DFT results

compound	functional	remark	result
amorphous Ti60Nb23La17 oxide	r2SCAN+rVV10	a learned potential made the glass	material density 4.692 g/cm^3; Young modulus 104 GPa; mean coordination of the cations 6.08; average bond distance 2.081 Å; ΔE$_{f}$ -3.30 eV/atom
a-Sb$_{24}$Ge$_{11.5}$Se$_{38.1}$S$_{26.4}$	HSE06 hybrid DFT	a learned potential made the glass	calculated band gap E$_{g}$ excluding band-tail states 2.34 eV